Computed values

Compound & Space group & Functional & Result \\
\hline
Co2Fe3Sn(PO4)6 & P1 & r2SCAN+U & electrons per atom (filled shells, Sn 5p) 0.9; band centre from the Fermi level (filled shells, Sn 5p) -6.04 eV; electrons per atom (filled shells, P 3p) 1.0; band centre from the Fermi level (filled shells, P 3p) -5.20 eV; electrons per atom (filled shells, O 2p) 5.1; band centre from the Fermi level (filled shells, O 2p) -3.00 eV \\
Na3Sc2PuTe6 & C2/m & r2SCAN+rVV10 shifted to the HSE06 gap & refractive index at 589 nm (nearly perpendicular to the ab plane) 2.82; refractive index at 589 nm (at 21° from a) 3.42; refractive index at 589 nm (at 21° from b) 3.48 \\